Calculated properties

PBEsol run on Sr2Cu4GeAs3 (space group C222), Sr-site Ca, 1 in 6 (remark: doubtful: it relaxed to a cell whose proportions differ from the given one's by over 8%) finished: substitution energy = 0.12 eV
r2SCAN+SOC run on V2Ru3Ir3 (space group P-6m2), Cu substituting for Ir, 1 in 9 (remark: doubtful: it includes the strain energy of another functional's geometry) finished: substitution energy = 1.10 eV
r2SCAN+SOC run on Hf3NbMo2N6 (space group R3), Nb-site W, 1 in 4 finished: substitution energy = 1.66 eV
MS-PBEl run on Ca2MgAsSb (space group Cmc2_1), Ca-site Na (9-fold site), 1 in 12 (remark: doubtful: it includes the strain energy of another functional's geometry) finished: substitution energy = 1.77 eV